Calculated properties

[r2SCAN] Hf₃MoN₆ (space group Cmc2₁, orthorhombic): calculated least direct gap = 2.12 eV
[r2SCAN] Li₃NbO₃ (space group Pmn2₁, orthorhombic), non-spin-polarized: calculated least direct gap = 1.55 eV
[r2SCAN+rVV10] TiP3N6 (space group P21/c): calculated least direct gap = 0.71 eV
[LAK] AlP₅Zn₂ (space group I-4, tetragonal): calculated least direct gap = 1.84 eV